Computed values

Rb3Au7 (Cmmm), holes / r2SCAN+SOC (remark: The undoped crystal's own electrons and holes change the coefficient by 10 μV/K or more up to 10²¹ per cm³ at 300 K, up to 10²¹ at 600 K and up to 10²¹ at 900 K, and the second set's often at heavier doping and lower temperature too. Those values, of which some even have their sign reversed, hang on the overlap, and on giving electrons and holes the same relaxation time. r2SCAN can close a real gap. HSE06 gives these bands no gap) / Seebeck coefficient at 900 K (doping 1e+18 per cm³): -2 μV/K / Seebeck coefficient at 900 K (doping 1e+19 per cm³): -2 μV/K / Seebeck coefficient at 900 K (doping 1e+20 per cm³): -2 μV/K / Seebeck coefficient at 900 K (doping 1e+21 per cm³): 1 μV/K
tetragonal Sr₃CaF₈ (I4/mmm, no. 139), n-type carriers / r2SCAN+SOC / Seebeck coefficient at 900 K (doping 1e+18 per cm³): -559 μV/K / Seebeck coefficient at 900 K (doping 1e+19 per cm³): -362 μV/K / Seebeck coefficient at 900 K (doping 1e+20 per cm³): -176 μV/K